| crystal | space group | case | functional | remark | result |
|---|---|---|---|---|---|
| intermediate formed when NbBr5 undergoes gas-phase ligand exchange with Al(CH3)2Cl to yield NbBr4Cl and Al(CH3)2Br | - | singlet, with both the old and the new bonds | PW6B95-D3(BJ)//ωB97X-D3(BJ) | not checked against measurements | relative enthalpy at 298 K (vs. separated reactants) -94.5 kJ/mol |
| TaN (tantalum nitride) | P-6m2 | B diffusing interstitially, at rest B takes a site of N and pushes that atom out, at the highest saddle for diffusion within the (001) plane, B next to 2 N | r2SCAN | rough, from a coarse k-mesh | defect relaxation volume 7.8 Å^3 |
| bare C54-TiSi2(001) | - | aniline adsorbed, 1.57 nm² cell | rev-vdW-DF2//r2SCAN+rVV10 | not checked against measurements; includes a rearrangement of the surface; the slab has a lower form | molecular adsorption energy, E(surface + molecule) − E(surface) − E(molecule) -1.53 eV |
| H interstitial in low-density amorphous InGaZnO4 (4.75 g/cm³) | - | 168-atom sample no. 1 | DD-PBE0 + transition-state theory with r2SCAN prefactors | a learned potential made the glass; the activation energy is too high, to judge by measurements | lg(D / cm² s⁻¹) at 100 °C for q = +1 -16.4; lg(D / cm² s⁻¹) at 200 °C for q = +1 -13.3; lg(D / cm² s⁻¹) at 300 °C for q = +1 -11.4; lg(D / cm² s⁻¹) at 400 °C for q = +1 -10.0 |
| oxygen vacancy in 5:1:3 amorphous In-Ga-Zn oxide (In:Ga:Zn cation ratio) | - | 168-atom sample no. 3 | HSE06 (relaxed in HSE06) + transition-state theory with r2SCAN prefactors | a learned potential made the glass; not checked against measurements | E_a from an Arrhenius fit of the defect diffusivity over 100–400 °C, charge state +2 1.59 eV; lg(D_0 / cm² s⁻¹), charge state +2, Arrhenius fit over 100–400 °C -0.3 |
| amorphous phase of In-Ga-Zn-O with 3:2:1 cation stoichiometry | - | In atom (neighbours O at 2.04, 2.07, 2.14 and 2.14 Å; H at 2.43 Å; nearest metal Ga at 3.25 Å; 2.43 Å from the defect) at interstitial H (charge 0; as H on metal; nearest metals Ga at 1.9 Å, In at 2.4 Å, In at 2.5 Å, In at 2.6 Å and Ga at 2.9 Å) | LAK on r2SCAN geometries | a learned potential made the glass; the isotropic part lacks core polarization; this form is never the stable one in HSE06 | isotropic hyperfine constant A_iso of ¹¹⁵In -121 MHz; principal value of A(¹¹⁵In) with the smallest magnitude -119 MHz; principal ¹¹⁵In hyperfine coupling constant of intermediate magnitude -121 MHz; ¹¹⁵In HFCC (largest-magnitude principal component) -122 MHz |
| single As-for-Sc substitution in the terminating Sc plane of ScSi(010) | - | axes c < a < b, As relaxes off the site | BEEF-vdW on rescaled rev-vdW-DF2 geometries | the same calculation in rev-vdW-DF2 missed its lab check on pure metals; metastable, as the impurity lies over 1 eV lower away from the site | substitution energy E_sub with AsH3 gas minus 3/2 H2 as the As reservoir and solid Sc as the Sc reservoir 0.99 eV; solute segregation energy (zero at the corresponding site 4.8 Å deep, negative where this site is more stable) -1.27 eV |
| t-zirconia | - | Mo interstitial | HSE06 | this charge state isn't settled | nearest-neighbour Mo–O distance, charge state +6 1.82 Å; nearest-neighbour Mo–O distance, charge state +5 1.88 Å; nearest-neighbour Mo–O distance, charge state +4 2.09 Å; nearest-neighbour Mo–O distance, charge state +3 2.08 Å; nearest-neighbour Mo–O distance, charge state +2 2.11 Å |
| (B, F) co-doped rutile TiO2 with 1 B replacing Ti and 1 F replacing O in 8 formula units | - | lowest arrangement found, stress-free, space group P1, the ideal rutile cell's axes a ≤ b | PBEsol | not checked against measurements; undoped rutile TiO2 comes out much too soft; includes local shifts around the defects | avg. Ti polar shift ∥ a 0.011 Å; mean Ti polar displacement ⟨u_b⟩ 0.018 Å; average polar displacement of Ti along c 0.067 Å |
| Br-loss channel forming AsF2⁻ in DEA to gaseous AsF2Br | - | - | PBE0-D3(BJ)//ωB97X-D3(BJ) | not checked against measurements | minimum energy thermochemically required for the reaction at 0 K 1.82 eV |
| gaseous ZnH2⁺ | - | doublet, cation of: zinc dihydride | ωB97X-D3(BJ) | - | charge on the Zn atom from Hirshfeld population analysis (HPA) 0.78 e; Hirshfeld charge on each H atom 0.11 e; Hirshfeld spin population on the Zn atom 0.20; Hirshfeld spin population ρ_spin of each H 0.40 |
| P42/nmc tetragonal Hf0.5Zr0.5O2, Y on 6.25% of cation sites, compensating O vacancies on 1.56% of O sites | - | clamped to the polar phase's (001) plane at +1% biaxial strain, in its own lowest orientation, one quasi-random Hf15Zr15Y2O63 cell | HSE06 on r2SCAN+rVV10 geometries | the same calculation in r2SCAN+rVV10 missed its lab check; the tetragonal cell is distorted, and is tetragonal only on average | total energy relative to the ferroelectric orthorhombic (Pca2_1) film 29.9 meV per formula unit |
| single gas-phase pair of neutral Cu and Zr atoms | - | lowest electronic state found | scalar-relativistic r2SCAN | - | energy of the next electron configuration found above the lowest at 0.25 Å separation 0.82 eV; energy of the next electron configuration found above the lowest at 0.35 Å separation 0.37 eV; energy of the next electron configuration found above the lowest at 0.4 Å separation 0.74 eV; energy of the next electron configuration found above the lowest at 0.45 Å separation 0.25 eV; energy of the next electron configuration found above the lowest at 0.5 Å separation 0.72 eV; energy of the next electron configuration found above the lowest at 0.6 Å separation 0.24 eV |
| single gas-phase pair of neutral Cl and I atoms | - | lowest electronic state found | scalar-relativistic r2SCAN | - | energy of the next electron configuration found above the lowest at 0.25 Å separation 0.94 eV; energy of the next electron configuration found above the lowest at 0.3 Å separation 0.61 eV; energy of the next electron configuration found above the lowest at 0.35 Å separation 0.20 eV; energy of the next electron configuration found above the lowest at 0.5 Å separation 0.72 eV; energy of the next electron configuration found above the lowest at 0.6 Å separation 0.20 eV; energy of the next electron configuration found above the lowest at 0.9 Å separation 0.15 eV |
| bare W(110) | - | tetrakis(dimethylamido)hafnium adsorbed on a full inhibitor layer of benzenethiol (bound by PhSH → C6H5* + S* + ½ H2; 2.0 per nm²), 1.48 nm² cell | optB88-vdW//r2SCAN+rVV10 | not checked against measurements | molecular adsorption energy, E(surface + molecule) − E(surface) − E(molecule) -1.12 eV |
| CH3 on Ir(111) precovered with 0.25 ML O in fcc sites, (2×2) cell | - | coverage 0.98 per nm², intact | r2SCAN+rVV10 | - | sum of the net atomic Bader charges over the adsorbate -0.08 e; adsorbate-induced work function change -0.13 eV; magnitude of the net Hirshfeld spin moment on the adsorbate 0.00 μ_B |
| the aqueous cleavage of the Si-O bond of Si(OSiH3)3-OH (a cluster model of SiO2) by acetic acid | - | 3 further explicit waters, etchant at 1 mol/L, associative path | PBE0-D3(BJ)/SMD//B3LYP-D4 | this method missed its lab check; the change with temperature is unreliable | decadic logarithm of the Eyring–Polanyi rate per bond in s⁻¹ at 80 °C with etchant at 1 mol dm⁻³ 0.6 |
| solid Pb(C6H12NS2)2 (C6H12NS2 has SMILES CCN(C(=S)[S-])C(C)C) | - | molecular crystal, space group C2/c, 2 formula units per primitive cell | rev-vdW-DF2 | - | mass per unit volume 1.966 g cm⁻³; lattice constant along the unique axis 9.496 Å |
| amorphous SiO2 with 4.1 OH/nm² | - | reaction O-H* + Ru(EtCp)2 → O-Ru(EtCp)* + EtCpH (Ru(EtCp)2 = bis(ethylcyclopentadienyl)ruthenium) at a full inhibitor layer of trimethoxy(propyl)silane (bound by Si(nPr)(OMe)3 + H* → SiC5H13O2* + CH4O; 2.8 per nm²), 1.45 nm² cell, gas at 10 Pa | transition-state theory on ωB97M-V//r2SCAN+rVV10 | not checked against measurements; from a constrained structure, not a true saddle; one patch of a glass that a learned potential made; the slab has a lower form; with estimated vibrations | log10 of the first-order rate constant for reaction of the adsorbed species, in s⁻¹, at 250 °C -54.6 |
| Al(CH3)3F* + RhF5* → Al(CH3)2F* + Rh(CH3)F5* on RhAl(110) (Al/Rh termination) | - | - | rev-vdW-DF2 | this method missed its lab check; only an estimate, as no saddle converged; further bonds break past the saddle | E_act vs. separately adsorbed reactants 1.54 eV |
| Mo3Ir | Pm-3n | r2SCAN structure | LAK | the lattice has imaginary phonons at 295 K in one or more functionals | Fermi velocity averaged over the Fermi surface 3.67 ×10⁵ m/s |
| aqueous cleavage of the Si-O bond of Si(CH2Cl)(OH)2-OSiH3 (a cluster model of a low-k film or a silane's monolayer) by water | - | 3 further explicit waters, in pure water, associative path | ωB97M-V/SMD//B3LYP-D4 | this method missed its lab check | ΔE_elec of the product complex vs. separated reactants -25.0 kJ/mol |
| P-site-doped InP (F-43m) with 6.1×10²⁰ Si atoms per cm³ (3.12% of that sublattice) | - | periodic array of neutral dopants, at the undoped r2SCAN+rVV10 lattice, no spin-orbit coupling | HSE06 on r2SCAN geometries | this method missed its lab check | band-filling shift of the absorption edge for as many holes in the rigid bands of the dopant-free host 0.337 eV; plasma effective mass of holes (undoped host, rigid bands, same carrier density) 0.496 m_e; unscreened plasmon energy of the undoped host at matched hole density in the rigid-band approximation (RBA) 1.31 eV |
| In (single atom) / free-standing pristine 1L 1T-HfSe2 | - | - | rev-vdW-DF2 on r2SCAN+rVV10 geometries | the same calculation in r2SCAN+rVV10 missed its lab check; may not be converged | transition-state energy for penetration relative to the free atom 2.21 eV |
| amorphous phase of In-Ga-Zn-O with 1:2:1 cation stoichiometry | - | O atom (neighbours Ga at 1.89 Å (which has 4 O), Ga at 1.91 Å (5 O), Zn at 2.14 Å (4 O), In at 2.29 Å (6 O)), defect-free, quenched sample 3, 1 eV broadening, energy scale calibrated to ZnO's measured peak | LAK with a full core hole on r2SCAN geometries | such values missed their lab check; a learned potential made the glass | photon energy at which the O K-edge absorption cross section first reaches 0.25 Mb 532.77 eV; O K-edge XAS intensity-weighted average energy (IWAE, 528–548 eV) 538.69 eV; O K-edge XAS peak position (1st of 4 peaks) 534.8 eV; E_peak (O K-edge XAS, 2nd of 4 peaks) 538.7 eV; energy of the 3rd of 4 peaks in the O K-edge XAS spectrum 540.8 eV; E_peak (O K-edge XAS, peak 4 of 4) 544.2 eV |
| α-quartz germanium dioxide | - | Al on the Ge site, in its lowest form at each charge | HSE06 | the supercell may bias an open shell's anisotropy; not checked against measurements | (0/-1) charge transition level above the VBM at -1.5% hydrostatic volume change 1.461 eV; (0/-1) charge transition level above the VBM at +1.5% hydrostatic volume change 1.456 eV; ε(0/-1) − E_VBM at -2% biaxial (001) strain 1.450 eV; ε(0/-1) − E_VBM at +2% biaxial (001) strain 1.442 eV; defect level E(0/-1) − E_v in the most stable orientation, uniaxially stressed along [100] to -1% strain 1.464 eV; defect level E(0/-1) − E_v in the most stable orientation, uniaxially stressed along [100] to +1% strain 1.458 eV |
| H-covered Si(001)-2×1, strained by −1.5% in its plane | - | reaction Si3H8(g) + H* → SiH3* + Si2H6(g) (exchange with a surface group; the molecule's Si atom gives one of its own H atoms to the leaving group, and takes the surface's) at a surface Si atom, 2.29 nm² cell | transition-state theory on ωB97M-V//r2SCAN+rVV10 | not checked against measurements; a higher saddle may lie on the way | log10 k (s⁻¹) for barrier crossing from the adsorbed state, 800 °C 3.6; log10 k (s⁻¹) for barrier crossing from the adsorbed state, 1000 °C 5.1 |
| polar o-phase (Pca21) Hf0.5Zr0.5O2 (001) film with 6 layers of metal ions and vacuum on both sides | - | polar axis c, Hf and Zr in alternate planes, 1×2 cell, with 2 × (OH⁻ added on the positive face and H⁺ added on the negative face), doped with 1 Ge for Hf per 53 Å² cell, dopants in the outermost cation layer at the polarization's negative face | one-shot HSE06 on r2SCAN+rVV10 orbitals and geometries | not checked against measurements; includes a lasting rearrangement of the host; sensitive to the arrangement of H; the k-mesh can miss a band edge | ionization energy at the positive polar face 7.56 eV; IP on the negative side of the polarization 7.88 eV; EA of the positively polarized surface 2.19 eV; E_vac − E_CBM at the negative polar face 2.52 eV; computed band gap (counting any surface states) 5.36 eV |
| Ni_4/β-Mo2N(001) (bare surface) | - | lowest form found, unreacted with the surface | RPBE | the same calculation in r2SCAN+rVV10 missed its lab check; rests on an intact structure that is metastable against reacting with the surface | E_(N−1) + E_1 − E_N (adsorbed clusters and isolated adatom) 0.28 eV |
| bulk InF3 | R-3c | etch reaction InF3(s) + 3 Hacac(g) → In(acac)3(g) + 3 HF(g) | ωB97M-V//r2SCAN+rVV10 | only r2SCAN+rVV10 has a lab check's verdict | overall reaction energy per removed atom 1.70 eV |
| Zn substituting for one Mo atom at a depth of 3.0 Å in Mo(100) | - | - | r2SCAN+rVV10 on rescaled rev-vdW-DF2 geometries | the same calculation in rev-vdW-DF2 missed its lab check on pure metals | formation energy of substitutional Zn on the Mo site (referenced to the elemental solids) 0.46 eV; solute segregation energy (zero at the corresponding site 4.6 Å deep, negative where this site is more stable) -0.42 eV |
| a-InGaO (In:Ga = 1:1) | - | O atom (bonded to 3 In and 1 Ga; 2.82 Å from the defect) at an O vacancy holding one H (charge -1; as H on metal; the missing O was bonded to 1 In and 2 Ga; nearest metals Ga at 1.9 Å, Ga at 2.1 Å, In at 2.2 Å, In at 3.5 Å and Ga at 3.7 Å) | LAK on r2SCAN geometries | such values missed their lab check; a learned potential made the glass; metals trap two of the electrons, and in HSE06 such forms are almost never as stable as charge +1 | C_Q (e²qQ/h) of ¹⁷O 2.77 MHz |